We ran r2SCAN on Ba2LuCmO6 [Fm-3m] and found that its calculated energy gap including spin-orbit interaction is 0.00 eV.